r2SCAN+U gives MgCr2O6 (Amm2) a Mg a-axis RMS displacement at 298 K of 0.096 Å, a root-mean-square displacement of magnesium atoms along b at 298 K of 0.096 Å, an rms displacement of Mg along c at 298 K of 0.162 Å, a Cr a-axis RMS displacement at 298 K of 0.084 Å, a root-mean-square displacement of chromium atoms along b at 298 K of 0.106 Å and an rms displacement of Cr along c at 298 K of 0.159 Å.
r2SCAN+rVV10 gives orthorhombic CsErCdTe$_{3}$ (#63) a Cd a-axis RMS displacement at 298 K of 0.127 Å, a root-mean-square displacement of cadmium atoms along b at 298 K of 0.153 Å, an rms displacement of Cd along c at 298 K of 0.116 Å, a Te a-axis RMS displacement at 298 K of 0.114 Å, a root-mean-square displacement of tellurium atoms along b at 298 K of 0.124 Å and an rms displacement of Te along c at 298 K of 0.113 Å.
r2SCAN meta-GGA gives Ti2In2N (R-3m) an rms displacement of Ti along c at 298 K of 0.066 Å, a Ti RMS displacement ⊥ c at 298 K of 0.066 Å, an rms displacement of In along c at 298 K of 0.076 Å, an In RMS displacement ⊥ c at 298 K of 0.093 Å, an rms displacement of N along c at 298 K of 0.073 Å and a N RMS displacement ⊥ c at 298 K of 0.067 Å.
r2SCAN meta-GGA gives orthorhombic Sr$_{4}$AlTaO$_{8}$ (#65) a Ta a-axis RMS displacement at 298 K of 0.050 Å, a root-mean-square displacement of tantalum atoms along b at 298 K of 0.058 Å, an rms displacement of Ta along c at 298 K of 0.050 Å, an O a-axis RMS displacement at 298 K of 0.085 Å, a root-mean-square displacement of oxygen atoms along b at 298 K of 0.078 Å and an rms displacement of O along c at 298 K of 0.084 Å.
r2SCAN meta-GGA predicts that monoclinic Na$_{3}$SbO$_{4}$ (#13) has a Na a-axis RMS displacement at 298 K of 0.109 Å, a root-mean-square displacement of sodium atoms along b at 298 K of 0.114 Å, an rms displacement of Na along c at 298 K of 0.113 Å, a Sb a-axis RMS displacement at 298 K of 0.066 Å, a root-mean-square displacement of antimony atoms along b at 298 K of 0.062 Å and an rms displacement of Sb along c at 298 K of 0.057 Å.
r2SCAN meta-GGA predicts that CaZrRuO6 (P-31c) has an rms displacement of Ca along c at 298 K of 0.082 Å, a Ca RMS displacement ⊥ c at 298 K of 0.097 Å, an rms displacement of Zr along c at 298 K of 0.162 Å, a Zr RMS displacement ⊥ c at 298 K of 0.085 Å, an rms displacement of Ru along c at 298 K of 0.104 Å and a Ru RMS displacement ⊥ c at 298 K of 0.072 Å.
r2SCAN meta-GGA gives trigonal Ba$_{3}$Si$_{6}$O$_{9}$N$_{4}$ (#143) an rms displacement of Ba along c at 298 K of 0.095 Å, a Ba RMS displacement ⊥ c at 298 K of 0.085 Å, an rms displacement of Si along c at 298 K of 0.073 Å, a Si RMS displacement ⊥ c at 298 K of 0.060 Å, an rms displacement of O along c at 298 K of 0.094 Å and an O RMS displacement ⊥ c at 298 K of 0.093 Å.
r2SCAN+rVV10 predicts that monoclinic Sn$_{2}$SiS$_{4}$ (#14) has a Sn a-axis RMS displacement at 298 K of 0.135 Å, a root-mean-square displacement of tin atoms along b at 298 K of 0.191 Å, an rms displacement of Sn along c at 298 K of 0.137 Å, a Si a-axis RMS displacement at 298 K of 0.120 Å, a root-mean-square displacement of silicon atoms along b at 298 K of 0.117 Å and an rms displacement of Si along c at 298 K of 0.103 Å.
r2SCAN meta-GGA gives hexagonal URuGa (#189) an rms displacement of U along c at 298 K of 0.082 Å, a U RMS displacement ⊥ c at 298 K of 0.086 Å, an rms displacement of Ru along c at 298 K of 0.127 Å, a Ru RMS displacement ⊥ c at 298 K of 0.105 Å, an rms displacement of Ga along c at 298 K of 0.084 Å and a Ga RMS displacement ⊥ c at 298 K of 0.092 Å.
r2SCAN meta-GGA gives monoclinic Zn$_{2}$Sn$_{3}$O$_{8}$ (#12) an O a-axis RMS displacement at 298 K of 0.083 Å, a root-mean-square displacement of oxygen atoms along b at 298 K of 0.076 Å and an rms displacement of O along c at 298 K of 0.074 Å.
r2SCAN meta-GGA predicts that monoclinic FeV$_{2}$Se$_{4}$ (#8) has a Se a-axis RMS displacement at 298 K of 0.085 Å, a root-mean-square displacement of selenium atoms along b at 298 K of 0.083 Å and an rms displacement of Se along c at 298 K of 0.081 Å.
r2SCAN meta-GGA predicts that triclinic CeHf$_{7}$O$_{16}$ (#2) has an O a-axis RMS displacement at 298 K of 0.071 Å, a root-mean-square displacement of oxygen atoms along b at 298 K of 0.072 Å and an rms displacement of O along c at 298 K of 0.079 Å.
r2SCAN+rVV10 gives RbNdTe2 (R-3m) an rms displacement of Rb along c at 298 K of 0.129 Å, a Rb RMS displacement ⊥ c at 298 K of 0.147 Å, an rms displacement of Nd along c at 298 K of 0.119 Å, a Nd RMS displacement ⊥ c at 298 K of 0.104 Å, an rms displacement of Te along c at 298 K of 0.111 Å and a Te RMS displacement ⊥ c at 298 K of 0.111 Å.
r2SCAN+rVV10 gives monoclinic Hg$_{3}$HfSe$_{2}$Cl$_{6}$ (#14) a Hg a-axis RMS displacement at 298 K of 0.198 Å, a root-mean-square displacement of mercury atoms along b at 298 K of 0.145 Å, an rms displacement of Hg along c at 298 K of 0.149 Å, a Hf a-axis RMS displacement at 298 K of 0.112 Å, a root-mean-square displacement of hafnium atoms along b at 298 K of 0.130 Å and an rms displacement of Hf along c at 298 K of 0.124 Å.
r2SCAN+U gives orthorhombic CaNi$_{2}$Fe(PO$_{4}$)$_{3}$ (#74) a Fe a-axis RMS displacement at 298 K of 0.056 Å, a root-mean-square displacement of iron atoms along b at 298 K of 0.072 Å, an rms displacement of Fe along c at 298 K of 0.067 Å, a P a-axis RMS displacement at 298 K of 0.066 Å, a root-mean-square displacement of phosphorus atoms along b at 298 K of 0.061 Å and an rms displacement of P along c at 298 K of 0.061 Å.
r2SCAN meta-GGA predicts that BaAlF6 (R-3m) has an rms displacement of Ba along c at 298 K of 0.102 Å, a Ba RMS displacement ⊥ c at 298 K of 0.116 Å, an rms displacement of Al along c at 298 K of 0.091 Å, an Al RMS displacement ⊥ c at 298 K of 0.107 Å, an rms displacement of F along c at 298 K of 0.130 Å and a F RMS displacement ⊥ c at 298 K of 0.150 Å.
r2SCAN+U predicts that triclinic La$_{4}$Co$_{3}$MnO$_{12}$ (#2) has a Mn a-axis RMS displacement at 298 K of 0.054 Å, a root-mean-square displacement of manganese atoms along b at 298 K of 0.055 Å, an rms displacement of Mn along c at 298 K of 0.056 Å, an O a-axis RMS displacement at 298 K of 0.083 Å, a root-mean-square displacement of oxygen atoms along b at 298 K of 0.089 Å and an rms displacement of O along c at 298 K of 0.085 Å.
r2SCAN meta-GGA gives Cu2MgO3 (Pmmn) an O a-axis RMS displacement at 298 K of 0.068 Å, a root-mean-square displacement of oxygen atoms along b at 298 K of 0.076 Å and an rms displacement of O along c at 298 K of 0.085 Å.
r2SCAN+rVV10 predicts that monoclinic BaAsS$_{3}$ (#14) has a Ba a-axis RMS displacement at 298 K of 0.135 Å, a root-mean-square displacement of barium atoms along b at 298 K of 0.127 Å, an rms displacement of Ba along c at 298 K of 0.121 Å, an As a-axis RMS displacement at 298 K of 0.115 Å, a root-mean-square displacement of arsenic atoms along b at 298 K of 0.113 Å and an rms displacement of As along c at 298 K of 0.108 Å.
r2SCAN meta-GGA gives monoclinic Ba$_{2}$YF$_{7}$ (#14) a Ba a-axis RMS displacement at 298 K of 0.100 Å, a root-mean-square displacement of barium atoms along b at 298 K of 0.089 Å, an rms displacement of Ba along c at 298 K of 0.087 Å, an Y a-axis RMS displacement at 298 K of 0.087 Å, a root-mean-square displacement of yttrium atoms along b at 298 K of 0.082 Å and an rms displacement of Y along c at 298 K of 0.083 Å.
r2SCAN meta-GGA gives MgSiO3 (Pbcn) an O a-axis RMS displacement at 298 K of 0.077 Å, a root-mean-square displacement of oxygen atoms along b at 298 K of 0.087 Å and an rms displacement of O along c at 298 K of 0.077 Å.
r2SCAN meta-GGA predicts that trigonal SrMnRhO$_{6}$ (#149) has an rms displacement of Sr along c at 298 K of 0.074 Å, a Sr RMS displacement ⊥ c at 298 K of 0.097 Å, an rms displacement of Mn along c at 298 K of 0.084 Å, a Mn RMS displacement ⊥ c at 298 K of 0.065 Å, an rms displacement of Rh along c at 298 K of 0.079 Å and a Rh RMS displacement ⊥ c at 298 K of 0.061 Å.
r2SCAN meta-GGA gives monoclinic Sr$_{2}$ZrSnO$_{6}$ (#14) a Sr a-axis RMS displacement at 298 K of 0.082 Å, a root-mean-square displacement of strontium atoms along b at 298 K of 0.088 Å, an rms displacement of Sr along c at 298 K of 0.083 Å, a Zr a-axis RMS displacement at 298 K of 0.056 Å, a root-mean-square displacement of zirconium atoms along b at 298 K of 0.056 Å and an rms displacement of Zr along c at 298 K of 0.056 Å.
r2SCAN meta-GGA predicts that monoclinic V$_{5}$Se$_{4}$ (#12) has a V a-axis RMS displacement at 298 K of 0.082 Å, a root-mean-square displacement of vanadium atoms along b at 298 K of 0.074 Å, an rms displacement of V along c at 298 K of 0.081 Å, a Se a-axis RMS displacement at 298 K of 0.080 Å, a root-mean-square displacement of selenium atoms along b at 298 K of 0.078 Å and an rms displacement of Se along c at 298 K of 0.081 Å.
r2SCAN meta-GGA predicts that rhombohedral Na$_{4}$TlIn$_{3}$O$_{8}$ (#166) has an rms displacement of O along c at 298 K of 0.082 Å and an O RMS displacement ⊥ c at 298 K of 0.077 Å.
r2SCAN+rVV10 predicts that monoclinic BaAgScSe$_{3}$ (#11) has a Sc a-axis RMS displacement at 298 K of 0.098 Å, a root-mean-square displacement of scandium atoms along b at 298 K of 0.094 Å, an rms displacement of Sc along c at 298 K of 0.098 Å, a Se a-axis RMS displacement at 298 K of 0.105 Å, a root-mean-square displacement of selenium atoms along b at 298 K of 0.093 Å and an rms displacement of Se along c at 298 K of 0.096 Å.
r2SCAN+rVV10 gives SrCuInTe3 (P21/m) an In a-axis RMS displacement at 298 K of 0.134 Å, a root-mean-square displacement of indium atoms along b at 298 K of 0.119 Å, an rms displacement of In along c at 298 K of 0.124 Å, a Te a-axis RMS displacement at 298 K of 0.118 Å, a root-mean-square displacement of tellurium atoms along b at 298 K of 0.110 Å and an rms displacement of Te along c at 298 K of 0.108 Å.
r2SCAN meta-GGA gives orthorhombic Al$_{2}$O$_{3}$ (#60) an Al a-axis RMS displacement at 298 K of 0.056 Å, a root-mean-square displacement of aluminum atoms along b at 298 K of 0.053 Å, an rms displacement of Al along c at 298 K of 0.054 Å, an O a-axis RMS displacement at 298 K of 0.058 Å, a root-mean-square displacement of oxygen atoms along b at 298 K of 0.055 Å and an rms displacement of O along c at 298 K of 0.058 Å.
r2SCAN+U predicts that Ni2Co3O8 (P-1) has a Ni a-axis RMS displacement at 298 K of 0.070 Å, a root-mean-square displacement of nickel atoms along b at 298 K of 0.060 Å, an rms displacement of Ni along c at 298 K of 0.061 Å, a Co a-axis RMS displacement at 298 K of 0.052 Å, a root-mean-square displacement of cobalt atoms along b at 298 K of 0.057 Å and an rms displacement of Co along c at 298 K of 0.057 Å.
r2SCAN meta-GGA predicts that SrAg2RhF8 (P2/m) has an Ag a-axis RMS displacement at 298 K of 0.151 Å, a root-mean-square displacement of silver atoms along b at 298 K of 0.098 Å, an rms displacement of Ag along c at 298 K of 0.103 Å, a Sr a-axis RMS displacement at 298 K of 0.133 Å, a root-mean-square displacement of strontium atoms along b at 298 K of 0.093 Å and an rms displacement of Sr along c at 298 K of 0.117 Å.
r2SCAN+rVV10 gives HgGeTe (P3m1) an rms displacement of Hg along c at 298 K of 0.133 Å, a Hg RMS displacement ⊥ c at 298 K of 0.149 Å, an rms displacement of Ge along c at 298 K of 0.142 Å, a Ge RMS displacement ⊥ c at 298 K of 0.130 Å, an rms displacement of Te along c at 298 K of 0.135 Å and a Te RMS displacement ⊥ c at 298 K of 0.114 Å.
r2SCAN+U+rVV10 gives tetragonal Sr$_{2}$CrO$_{3}$Br (#129) an rms displacement of Br along c at 298 K of 0.111 Å and a Br RMS displacement ⊥ c at 298 K of 0.092 Å.